DFT results

| compound | symmetry | system | method | remark | result |
|---|---|---|---|---|---|
| InZnCa | P31m | neutral vacancy on the In sublattice (next to 6 Ca and 3 Zn), 27-atom cell, from the pure elements | hybrid DFT (HSE06) | doubtful: it includes the strain energy of another functional's geometry | energy of formation 0.59 eV |
| Ni₂PdB | Cmcm | - | MACE-MPA-0 (machine-learned potential) | - | atomic volume 10.6 Å3/atom |
| ZnCsAs | P6̄m2 | (112̄0) surface, 6.3 Å film | r2SCAN+SOC | - | E_vac − E_VBM 3.53 eV |
| Pt₂Ti₂Se₅Te₃ | P3m1 | I-for-Te substitution (site 2 of 3), 1 in 9 | r2SCAN+D3(BJ) | - | D(E) averaged from about 0.4 eV below to about 0.4 eV above E_F 0.468 states/eV per atom; spin polarisation of the electronic states near the Fermi level 9.34 %; net spin magnetic moment per cell 0.425 Bohr magnetons; largest single-site spin moment (m_max) 0.144 Bohr magnetons |
| WMo3S2Te6 | Imm2 | Se substituting for Te (next to 3 Mo), 1 in 12 | r2SCAN+rVV10 | - | a-axis lattice constant 3.425 Å; b-axis length 27.96 Å; c lattice constant 5.915 Å; ⟨d_NN⟩ (dopant site, 3-fold coordination) 2.566 Å; lattice volume change on a per-atom basis -1.769 % |
| InCeLaGe₂ | Cmmm | - | hybrid DFT (HSE06) | doubtful | atomic volume 25.9 Å3/atom |
| Be₂SrK₂F₈ | R3̄m | Ga-for-Be substitution, 1 in 8 | r2SCAN-L | doubtful: it includes the strain energy of another functional's geometry | substitution energy E_sub 5.07 eV |
| ZrTiSi2O8 | I-4m2 | - | DFT (r2SCAN) | - | strong-absorption onset (α = 10 μm⁻¹) 3.394 eV; reflectance at 589 nm 14.55 %; n at 589 nm 2.234; Im(ñ) at 589 nm 0.000; n at 193 nm 2.078; Im(ñ) at 193 nm 0.818 |